Computed values

transition-state theory on rev-vdW-DF2//r2SCAN+rVV10 run on bare TiN(100) surface, tris(cyclopentadienyl)lanthanum adsorbed, lateral cell area: 1.16 nm² (remark: not checked against measurements) finished: Arrhenius E_des for intact molecular desorption at 250 °C = 0.91 eV, log10 of the rate constant for non-dissociative desorption in s⁻¹ at 150 °C = 7.6, log10 of the rate constant for non-dissociative desorption in s⁻¹ at 250 °C = 9.7, log10 of the rate constant for non-dissociative desorption in s⁻¹ at 350 °C = 11.1, log10 of the rate constant for non-dissociative desorption in s⁻¹ at 450 °C = 12.1
transition-state theory on rev-vdW-DF2//r2SCAN+rVV10 run on bare W(110), reaction [C6H5N]H* + Zr(NMe2)4 → [C6H5N]Zr(NMe2)3* + HNMe2 (Zr(NMe2)4 = tetrakis(dimethylamido)zirconium) at a full inhibitor layer of aniline (bound by aniline → C6H6N* + ½ H2; 2.7 per nm²), 1.48 nm² cell, gas at 10 Pa (remark: not checked against measurements; with estimated vibrations) finished: log10 of net reaction events per site per second at 150 °C, disregarding competing reactions = -8.0, log10 of net reaction events per site per second at 250 °C, disregarding competing reactions = -7.8, log10 of net reaction events per site per second at 350 °C, disregarding competing reactions = -7.7
ωB97M-V//r2SCAN+rVV10 run on β-Si3N4(0001) with 6.0 OH and 6.0 NH per nm², carrying the product of O-H* + Mo(PhEt)2 → O-Mo(PhEt)(PhEt·H)*, reaction Mo(PhEt)(PhEt·H)* + H2 → MoH(PhEt)(PhEt·H)* + H* (with that H on an atom that held the fragment), lateral cell area: 1.50 nm² (remark: not checked against measurements; a lower path may exist; the reference surface relaxed to a lower form; the slab has a lower form; the surface rearranged as it relaxed) finished: activation energy Ea referenced to the adsorbed state = 1.06 eV, TS energy relative to separated reactants = 0.97 eV
transition-state theory on r2SCAN+rVV10 run on clean (111) facet of Cu, reaction [C5H7O2]* + Ru(chd)(CO)3 → [C5H7O2]Ru(chd)(CO)2* + CO (Ru(chd)(CO)3 = tricarbonyl(1,3-cyclohexadiene)ruthenium) at a full inhibitor layer of acetylacetone (enol) (bound by Hacac → C5H7O2* + ½ H2; 2.7 per nm²), lateral cell area 1.48 nm², under 10 Pa of gas (remark: not checked against measurements; a structure isn't fully relaxed; from a constrained structure, not a true saddle; the final products' energy is unknown; with estimated vibrations) finished: log10 of net reaction events per site per second at 150 °C, disregarding competing reactions = -22.1, log10 of net reaction events per site per second at 250 °C, disregarding competing reactions = -17.9, log10 of net reaction events per site per second at 350 °C, disregarding competing reactions = -15.1
transition-state theory on optB88-vdW//r2SCAN+rVV10 run on amorphous HfO2 with 6.7 F per nm², reaction Ru(tmm)(CO)3 → Ru(tmm)(CO)2* + CO (Ru(tmm)(CO)3 = tricarbonyl(trimethylenemethane)ruthenium), 1.19 nm² cell, gas at 10 Pa (remark: r2SCAN+rVV10 missed its lab check on sticking probabilities; one patch of a glass that a learned potential made; the slab has a lower form) finished: kB T² d ln k/dT for the reaction from the adsorbed state at 250 °C = 1.64 eV, common logarithm of the forward reaction rate coefficient (per second, from the adsorbed state) at 250 °C = -3.0, log10 of the rate constant of the reverse reaction in s⁻¹ at 250 °C = 12.2, log10 of the reactive sticking coefficient at 250 °C = -11.3
transition-state theory on rev-vdW-DF2//r2SCAN+rVV10 run on clean c-TaN(100), distorted, tetrakis(dimethylamido)hafnium adsorbed on a full inhibitor layer of 3-hexyne (bound by hexyne → C6H9* + ½ H2; 3.2 per nm²), less one molecule per cell,, lateral cell area: 1.54 nm² (remark: not checked against measurements; its electronic state is in doubt; the ideal slab's distortion is peculiar to this cell; with estimated vibrations) finished: Arrhenius E_des for intact molecular desorption at 250 °C = 0.76 eV, log10 of the rate constant for non-dissociative desorption in s⁻¹ at 150 °C = 10.0, log10 of the rate constant for non-dissociative desorption in s⁻¹ at 250 °C = 11.8, log10 of the rate constant for non-dissociative desorption in s⁻¹ at 350 °C = 12.9
transition-state theory on r2SCAN+rVV10 run on clean (0001) facet of Ru, H2O adsorbed on a full inhibitor layer of methanesulfonic acid (bound by MeSO3H → CH3SO3* + ½ H2; 5.7 per nm²), lateral cell area: 1.57 nm² (remark: this method missed its lab check on layers' densities and losses; the reference surface relaxed to a lower form) finished: Arrhenius E_des for intact molecular desorption at 250 °C = 0.42 eV, base-10 logarithm of the Arrhenius A factor for non-dissociative desorption in s⁻¹ at 250 °C = 14.8, log10 of the rate constant for non-dissociative desorption in s⁻¹ at 150 °C = 9.7, log10 of the rate constant for non-dissociative desorption in s⁻¹ at 250 °C = 10.7, log10 of the rate constant for non-dissociative desorption in s⁻¹ at 350 °C = 11.3, log10 of the rate constant for non-dissociative desorption in s⁻¹ at 450 °C = 11.8
optB88-vdW//r2SCAN+rVV10 run on amorphous Al2O3 surface with an OH density of 7.2 nm⁻², GaCl3 adsorbed on a full inhibitor layer of aniline (bound by aniline + OH* → C6H6N* + H2O; 4.5 per nm²), lateral cell area: 1.11 nm² (remark: not checked against measurements; one patch of a glass that a learned potential made; the slab has a lower form) finished: molecular adsorption energy, E(surface + molecule) − E(surface) − E(molecule) = -0.64 eV
transition-state theory on rev-vdW-DF2//r2SCAN+rVV10 run on methylated amorphous SiO2 (a model of SiOCH), with 2.8 Si-CH3 and 1.4 OH per nm², reaction [C7H18NO2Si]* + Ru(tmm)(CO)3 → [C7H18NO2Si]Ru(tmm)(CO)2* + CO (Ru(tmm)(CO)3 = tricarbonyl(trimethylenemethane)ruthenium) at a full inhibitor layer of (3-aminopropyl)triethoxysilane (bound by APTES + H* → SiC7H18NO2* + C2H6O; 0.7 per nm²), 1.45 nm² cell, gas at 10 Pa (remark: not checked against measurements; an unconfirmed saddle; one patch of a glass that a learned potential made; the slab may have a lower form; with estimated vibrations) finished: kB T² d ln k/dT for the reaction from the adsorbed state at 250 °C = 1.80 eV, common logarithm of the forward reaction rate coefficient (per second, from the adsorbed state) at 250 °C = -4.3, log10 of the rate constant of the reverse reaction in s⁻¹ at 250 °C = 3.9, log10 of the reactive sticking coefficient at 250 °C = -17.1
transition-state theory on rev-vdW-DF2//r2SCAN+rVV10 run on Si(100)-(2×1), with one OH and one H on each dimer, and every OH on the same side of the row, reaction O-H* + Hf(NEtMe)4 → O-Hf(NEtMe)3* + HNEtMe (Hf(NEtMe)4 = tetrakis(ethylmethylamido)hafnium), 1.18 nm² cell, gas at 10 Pa (remark: this method missed its lab check on sticking probabilities; an upper limit; no saddle was found) finished: log10 of the reactive sticking coefficient at 250 °C = 0.0
transition-state theory on HSE06-D3(BJ)//r2SCAN+rVV10 run on amorphous MoO3 with 4.1 OH per nm² (a model of molybdenum's native oxide), carrying the product of Ru(cymene)(chd) → Ru(cymene)* + chd, reaction Ru(cymene)* + H2 → RuH(cymene)* + H* (with that H on an atom that held the fragment), lateral cell area 1.46 nm², under 10 Pa of gas (remark: not checked against measurements; a lower path may exist; from a constrained structure, not a true saddle; one patch of a glass that a learned potential made; the precursor's own reaction is doubtful; with estimated vibrations) finished: log10 of the rate constant of the reverse reaction in s⁻¹ at 250 °C = 10.2
HSE06-D3(BJ)//r2SCAN+rVV10 run on AlN(0001), with NH2 on three in four of the top Al atoms and NH3 on the rest, carrying the product of Mo(cht)(CO)3 → Mo(cht)(CO)2* + CO, reaction Mo(cht)(CO)2* + H2 → MoH(CO)2(cht·H)* (and then MoC9H10O2 leaves to the gas), lateral cell area: 1.00 nm² (remark: not checked against measurements; the polar slab has an unscreened field) finished: activation energy Ea referenced to the adsorbed state = 1.56 eV, TS energy relative to separated reactants = 1.46 eV, ΔE_rxn (separated reactants → adsorbed products) = 0.13 eV, reaction energy between isolated reactants and isolated products = 0.83 eV, gaseous product desorption energy = 0.70 eV
optB88-vdW//r2SCAN+rVV10 run on native oxide of tungsten, modeled as amorphous WO3 with 4.1 OH per nm², reaction O-[C6H11]* + MoCl5 → O-MoCl4* + [C6H11]Cl at a full inhibitor layer of 3-hexyne (bound by hexyne + H* → C6H11*; 2.7 per nm²), less one molecule per cell,, lateral cell area: 1.46 nm² (remark: not checked against measurements; may be too low, as electrons probably enter the slab's coarsely sampled conduction band; one patch of a glass that a learned potential made; other bonds change too) finished: ΔE_rxn (separated reactants → adsorbed products) = -0.64 eV, reaction energy between isolated reactants and isolated products = -0.18 eV